DFT results

crystal	system	functional	remark	result
α-quartz SiO2(0001) with 9.7 geminal silanols per nm²	etch step (*O)Si(OH)3 + H3PO4(g) → *OH + Si(OH)3(OPO(OH)2)(g) (H3PO4 breaking the last Si-O back bond; once the site has reacted with 1 H2O), 1.44 nm² cell	HSE06-D3(BJ)//r2SCAN+rVV10 with a CCSD(T) cluster correction	not checked against measurements	energy of adsorption before reaction (negative = favourable) -1.15 eV; ΔE (separated reactants → separated products) 0.57 eV; reaction energy before product desorption (relative to isolated reactants) -0.87 eV; energy required to desorb the volatile reaction product 1.45 eV
InGaZnO$_4$ in the amorphous phase	In atom (bonded to 6 O; 3.17 Å from the defect) at an O vacancy (charge +2; the missing O was bonded to 1 In and 3 Zn; nearest metals Zn at 2.0 Å, Zn at 2.1 Å, In at 2.3 Å, Zn at 2.6 Å and In at 3.2 Å)	LAK on r2SCAN geometries	such values missed their lab check, which had only other elements; a learned potential made the glass	¹¹⁵In NMR quadrupolar coupling parameter C_Q -130 MHz
otherwise clean silicon (001)-(2×1) surface	reaction SnH2* → SnH* + H* (decomposition of an adsorbed fragment; the group's H moves to a surface Si atom that is two bonds from its site) bridging the two atoms of one dimer (Si and Si), lateral cell area of 2.36 nm²	r2SCAN+rVV10	this method missed its lab check on barriers; the path was followed in a higher electronic state	activation energy 0.52 eV; barrier for the reverse reaction 1.21 eV
clean Ru(0001) surface	reaction HfCl4 → HfCl3* + Cl* at a full inhibitor layer of trimethoxy(propyl)silane (bound by Si(nPr)(OMe)3 → SiC6H15O3* + ½ H2; 1.9 per nm²), slab cell with a surface area of 1.57 nm²	r2SCAN+rVV10	not checked against measurements; the inhibitors move aside, over an unknown barrier	reaction energy from the separated reactants to the adsorbed products -2.17 eV
pristine (001) facet of m-HfO$_2$	O atom (bonded to Mo) of intact adsorbed MoO2Cl2, adsorbate coverage of 0.95 per nm²	PBEsol ΔSCF on r2SCAN+rVV10 geometries	its lab check passed, but had no case like this; the surface is metastable, as it has a lower form; partly dissociated, with a bond stretched by over 18%; at best metastable, as a reacted form is lower; a bond of the surface opens	O 1s BE (vs. E$_{vac}$ of the adsorbate-free surface, one-point calibration to experiment) 536.43 eV; E$_B$(O 1s) − E$_B$(substrate O 1s) 0.25 eV